r2SCAN ΔSCF on r2SCAN+rVV10 geometries gives a C atom (in C5H12CuNO; bonded to 2 H, N and C) of the adsorbed product of the step Si-H* + Cu(dmap)2 → Si-Cu(dmap)* + Hdmap (dmap = 1-dimethylamino-2-propoxo) on dimerized Si(100) (2×1) with a monolayer of H, one on each dimer atom (adsorbed at a surface density of 0.85 × 10¹⁴ per cm²) (remark: not checked against measurements; the product may have lower forms) a XPS chemical shift of C 1s vs. C bonded to 4 H in CH$_{4}$(g) of -0.49 eV, a C 1s CLS in the initial-state approximation, relative to C bonded to 4 H in an isolated CH$_{4}$ molecule of 1.94 eV and a final-state contribution to the C 1s core-level shift relative to C bonded to 4 H in gas-phase CH$_{4}$ of -2.43 eV.
RPBE ΔSCF on r2SCAN+rVV10 geometries predicts that a C atom (in C2H5S; bonded to 3 H and C) of reacted EtSH (split into C2H5S (on Ti) and H (on Ti)) on clean Ti(0001) surface (adsorbed at a surface density of 0.84 × 10¹⁴ per cm²) (remark: not checked against measurements; other products may be lower) has a core-level C 1s binding-energy shift (relative to C bonded to 3 H and C in gaseous EtSH, after adding the adsorbate-free surface's work function) of -1.24 eV.
HSE06 ΔSCF on r2SCAN+rVV10 geometries gives a C atom (in C6H18HfN3; bonded to 3 H and N; one of 6 alike) of the adsorbed product of the step N-H* + Hf(NMe2)4 → N-Hf(NMe2)3* + HNMe2 on a-Si$_{3}$N$_{4}$ with 4.3 NH$_{2}$/nm² and 4.3 NH/nm² (adsorbed at a surface density of 0.86 × 10¹⁴ per cm²) (remark: not checked against measurements; one small patch, and a learned potential made the glass; the surface is metastable, as it has a lower form; the product may have lower forms) a carbon 1s core-electron binding-energy shift relative to C bonded to 3 H and N in gaseous Hf(NMe2)4, averaged over 8 such atoms of -1.01 eV.
r2SCAN ΔSCF on r2SCAN+rVV10 geometries predicts that a C atom (in C9H17N2O3Zr; bonded to H, 2 C and Zr; C-C 1.38 to 1.42 Å, C-Zr 2.53 Å) of the adsorbed product of the step O-Zr(C5H5)(NMe2)2* + O3 → O-Zr(NMe2)2(C5H5O3)* (earlier: ZrCp(NMe2)3 binds at O-H and loses NMe2 as HNMe2) on α-cristobalite SiO$_{2}$(101) surface with 4.9 single silanol groups per nm² (adsorbed at a surface density of 0.61 × 10¹⁴ per cm²) (remark: not checked against measurements; the product may have lower forms; less sure, as electrons probably drifted into a level that the hole pulls down) has a ΔE$_{B}$(C 1s) relative to C(H, 2 C, Zr) in gaseous ZrCp(NMe2)3 of 1.20 eV and a final-state (screening) part of the C 1s shift (relative to C bonded to H, 2 C and Zr in gaseous ZrCp(NMe2)3) of -0.48 eV.
HSE06 ΔSCF on r2SCAN+rVV10 geometries predicts that a C atom (bonded to 3 H and C; 1.6 Å above the adsorbate-free surface's top heavy atom) of intact adsorbed Hf(NEt2)4 on hydroxylated monoclinic HfO2(-111), with 2.3 terminal OH and 2.3 bridging OH per nm² (coverage 0.57 per nm²) (remark: not checked against measurements; at best metastable, as a reacted form is lower) has a core-level C 1s binding-energy shift (relative to C bonded to 3 H and C in gaseous Hf(NEt2)4) of -0.25 eV.
r2SCAN ΔSCF on r2SCAN+rVV10 geometries predicts that a C atom (bonded to 3 H and N; one of 4 alike) of intact adsorbed W(NtBu)2(NMe2)2 on amorphous Al2O3 with 7.2 OH per nm² (coverage 0.45 per nm²) (remark: not checked against measurements; one small patch, and a learned potential made the glass; the surface is metastable, as it has a lower form; at best metastable, as a reacted form is lower) has a ΔBE C 1s (ref. C bonded to 3 H and N in gaseous W(NtBu)2(NMe2)2) of -0.87 eV, an initial-state part of the C 1s shift (relative to C bonded to 3 H and N in gaseous W(NtBu)2(NMe2)2) of 0.06 eV and a final-state (screening) part of the C 1s shift (relative to C bonded to 3 H and N in gaseous W(NtBu)2(NMe2)2) of -0.93 eV.
PBEsol ΔSCF on r2SCAN geometries predicts that a C-on-Si antisite adjacent to an Al dopant on a Si site in 4H-silicon carbide (space group P6$_{3}$mc, no. 186) (4H polytype, charge -1, on the Si site with 4 C at 1.88 to 1.89 Å, atom: C with 3 Si at 1.84 to 1.85 Å and 1 Al at 1.97 Å, 2.0 Å from the defect) (remark: such values missed their lab check) has a ΔE$_{B}$(C 1s) relative to the same site in the perfect lattice of -1.06 eV and a C 1s core-level shift with respect to the site-averaged pristine bulk value of -1.09 eV.
HSE06 ΔSCF on r2SCAN geometries gives a Zr dopant on a Ga site adjacent to a C dopant on an O site in beta-gallium(III) oxide (space group C2/m, no. 12) (charge -1, on the Ga site with 6 O at 1.94 to 2.08 Å and the O site with 4 Ga at 1.87 to 2.08 Å, atom: C with 3 Ga at 1.86 to 1.98 Å and 1 Zr at 2.10 Å, part of the defect) (remark: such values missed their lab check) a C 1s binding energy minus that of interstitial carbon in charge state +4 of -12.24 eV.
RPBE ΔSCF on r2SCAN+rVV10 geometries predicts that a C atom (bonded to O and 3 C; C-O 1.44 Å, C-C 1.53 Å; one of 3 alike) of intact adsorbed Hf(OtBu)4 on clean Mo(110) surface (adsorbed at a surface density of 0.65 × 10¹⁴ per cm²) (remark: not checked against measurements) has a core-level C 1s binding-energy shift (relative to C bonded to O and 3 C in gaseous Hf(OtBu)4, after adding the adsorbate-free surface's work function) of -0.43 eV.
RPBE ΔSCF on r2SCAN+rVV10 geometries predicts that a C atom (bonded to 3 H, and to Ti of the surface) of intact adsorbed CH3 on bare TiN(100) (coverage 0.86 per nm²) (remark: not checked against measurements; the hole is probably overscreened in this small cell) has a work-function-corrected C 1s binding energy shift vs. C with 4 bonded H neighbours in CH$_{4}$ vapour (Φ of the adsorbate-free surface added) of -5.05 eV.
HSE06 ΔSCF on r2SCAN+rVV10 geometries predicts that a C atom (in C6H18N3Ti; bonded to 3 H and N; one of 6 alike) of the adsorbed product of the step Si-H* + Ti(NMe2)4 → Si-Ti(NMe2)3* + HNMe2 on Si0.5Ge0.5(100)-(2×1), with one H on each dimer atom (coverage 0.82 per nm²) (remark: not checked against measurements; one random arrangement of the alloy; the product may have lower forms) has a shift of the C 1s binding energy relative to C bonded to 3 H and N in gaseous Ti(NMe2)4, mean over 8 alike atoms of -0.56 eV.
r2SCAN ΔSCF on r2SCAN+rVV10 geometries gives a C atom (bonded to 2 H and C, and to O of the surface) of intact adsorbed C2H4 on hydroxylated w-ZnO(0001) with a bridging OH coverage of 5.6 nm⁻² (adsorbed at a surface density of 0.92 × 10¹⁴ per cm²) (remark: not checked against measurements; the slab has an unscreened polarization field; a bond of the surface opens) a BE(C 1s) − BE(C 1s, C bonded to 2 H and C in C$_{2}$H$_{4}$ gas) of -1.41 eV, an initial-state contribution to the C 1s core-level shift relative to C bonded to 2 H and C in gas-phase C$_{2}$H$_{4}$ of 0.09 eV and a relaxation contribution to the C 1s chemical shift, referenced to carbon bonded to 2 H and one C in the free C$_{2}$H$_{4}$ molecule of -1.50 eV.
r2SCAN ΔSCF on r2SCAN+rVV10 geometries gives a C atom (in C6H18N3Zr; bonded to 3 H and N; C-N 1.47 Å; one of 5 alike) of reacted Zr(NMe2)4 (split into C6H18N3Zr (on O and Zr) and C2H6N (on Zr)) on ZrO$_{2}$($\bar{1}$11) (monoclinic, clean surface) (adsorbed at a surface density of 0.75 × 10¹⁴ per cm²) (remark: not checked against measurements; other products may be lower) a C 1s chemical shift relative to C bonded to 3 H and N in gaseous tetrakis(dimethylamido)zirconium, averaged over 8 such atoms of -0.34 eV, an initial-state part of the C 1s shift (relative to C bonded to 3 H and N in gaseous Zr(NMe2)4, a mean over 8 such atoms) of 0.80 eV and a core-hole screening (final-state) term of the C 1s binding energy shift w.r.t. C with 3 H and one N neighbors in gas-phase TDMAZ, a mean over 8 such atoms of -1.14 eV.
PBEsol ΔSCF on HSE06 geometries predicts that a C atom (bonded to 4 Si at 1.84 to 1.93 Å; 2.1 Å from the defect's centre; 2.9 Å into the 4H-SiC from the interface) at interstitial H (charge -1; 1.7 Å into the 4H-SiC from the interface) in a stack of SiO$_{2}$ on (1$\bar{1}$00)-oriented SiC (4H polytype) (remark: atoms' shifts narrowly missed their lab check; one small model of the interface) has a C 1s core-level shift (CLS) referenced to the same atom in the defect-free cell of -0.60 eV, a ΔE$_{B}$^initial(C 1s) vs. the same atom without the defect of -0.62 eV and a ΔE$_{B}$^final(C 1s), screening term only, vs. the same atom without the defect of 0.02 eV.
PBEsol ΔSCF on r2SCAN+rVV10 geometries predicts that a C atom (bonded to 2 H and 2 C; one of 2 alike) of intact adsorbed trimethyl(pyrrolidino)silane on hydroxylated anatase TiO2(001), with 4.7 terminal OH per nm² (coverage 0.78 per nm²) (remark: not checked against measurements; the real surface's full reconstruction is left out; at best metastable, as a reacted form is lower) has a core-level C 1s binding-energy shift (relative to C bonded to 2 H and 2 C in gaseous SiMe3(NC4H8)) of -0.42 eV.
RPBE ΔSCF on r2SCAN+rVV10 geometries predicts that a C atom (in C9H15Pt; bonded to 3 H and Pt; 5.1 Å above the adsorbate-free surface's top heavy atom) of the adsorbed product of the step Pt(MeCp)Me3 → C9H15Pt* + H* (Pt(MeCp)Me3 dissociates at a C-H bond of the ring's methyl) on (2×2) phase of fcc-site O on Pt(111) at 1/4 ML coverage (adsorbed at a surface density of 0.94 × 10¹⁴ per cm²) (remark: not checked against measurements; the program warned about the relaxation's electronic state; the product may have lower forms; a charge-transfer final state, so the main line may lie higher) has a C 1s binding energy plus the adsorbate-free surface's work function, minus the 1s binding energy of C bonded to 3 H and Pt in gas-phase Pt(MeCp)Me3 of 0.17 eV.
PBEsol ΔSCF on r2SCAN+rVV10 geometries gives a C atom (bonded to 3 H and N; C-N 1.44 Å; one of 2 alike) of intact adsorbed Hf(NMe2)4 on MgO(111) after surface hydroxylation, with 13.1 OH/nm² in bridging positions (adsorbed at a surface density of 1.09 × 10¹⁴ per cm²) (remark: not checked against measurements) a carbon 1s core-electron binding-energy shift relative to C bonded to 3 H and N in gaseous Hf(NMe2)4, averaged over 8 such atoms of -2.37 eV.
HSE06 ΔSCF on r2SCAN geometries gives substitutional Pd in diamond (carbon) (charge +2, atom: C with 3 C at 1.50 Å and 1 Pd at 1.85 Å, 1.9 Å from the defect) (remark: such values missed their lab check; one k-point can split like atoms by about 0.3 eV) a C 1s core-level shift (CLS) referenced to the ideal bulk crystal of 1.61 eV.
RPBE ΔSCF on r2SCAN+rVV10 geometries gives a C atom (bonded to 2 H, C and Zn, and to W of the surface) of intact adsorbed ZnEt2 on clean W(110) surface (adsorbed at a surface density of 0.88 × 10¹⁴ per cm²) (remark: not checked against measurements; at best metastable, as a reacted form is lower) a core-level C 1s binding-energy shift (relative to C bonded to 2 H, C and Zn in gaseous ZnEt2, after adding the adsorbate-free surface's work function) of -0.95 eV.
RPBE ΔSCF on r2SCAN+rVV10 geometries gives a C atom (bonded to H and 2 C, and to Ru of the surface; C-C 1.45 to 1.53 Å, C-surface Ru 2.18 Å; one of 2 alike) of intact adsorbed CpH on Ru(0001) with one hcp-bound O atom per four top-layer Ru atoms (2×2 periodicity) (adsorbed at a surface density of 0.99 × 10¹⁴ per cm²) (remark: not checked against measurements; a bond of the surface opens) a core-level C 1s binding-energy shift (relative to C bonded to H and 2 C in gaseous CpH, a mean over 2 such atoms, after adding the adsorbate-free surface's work function) of -1.53 eV.
PBEsol ΔSCF on r2SCAN+rVV10 geometries gives a C atom (in C2H6In; bonded to 3 H and In; one of 2 alike) of reacted InMe3 (split into C2H6In (on O) and CH3 (on Ge)) on Ge(100)-(2×1), with one OH and one H on each dimer, and every OH on the same side of the row (coverage 0.78 per nm²) (remark: not checked against measurements; other products may be lower) a C 1s core-level shift relative to C bonded to 3 H and In in gas-phase InMe3 of -0.93 eV.
PBEsol ΔSCF on r2SCAN+rVV10 geometries gives a C atom (in C10H24N3W; bonded to N and 3 C; one of 2 alike) of reacted W(NtBu)2(NMe2)2 (split into C10H24N3W (on Al and N) and C2H6N (on Al)) on bare, unpassivated (10$\bar{1}$0) AlN (adsorbed at a surface density of 0.59 × 10¹⁴ per cm²) (remark: not checked against measurements; other products may be lower) a core-level C 1s binding-energy shift (relative to C bonded to N and 3 C in gaseous W(NtBu)2(NMe2)2) of 0.23 eV.